According to WC, zirconium manganese cobalt germanide (ZrMnCoGe) (F-43m) (lattice parameters set to TiMnCoGe values) has a net magnetic moment μ of 0.00 μ_B/atom.